Computed values

Q: What does DFT-r2SCAN give for La1 Mg3 Pd1 (space group P2₁/m, no. 11)?
A: The interband contribution to ε2 at 0.5 eV is 80, the interband contribution to ε2 at 0.75 eV is 62, the interband contribution to ε2 at 1 eV is 51, the interband contribution to ε2 at 1.25 eV is 34, the interband contribution to ε2 at 1.5 eV is 26 and the interband contribution to ε2 at 2 eV is 15.

Task: estimate the DFT-r2SCAN result for Cu2 Pd5 Y3 (space group P4/mbm, no. 127).
Answer: interband contribution to ε2 at 0.5 eV 84, interband contribution to ε2 at 0.75 eV 53, interband contribution to ε2 at 1 eV 41, interband contribution to ε2 at 1.25 eV 31, interband contribution to ε2 at 1.5 eV 22 and interband contribution to ε2 at 2 eV 15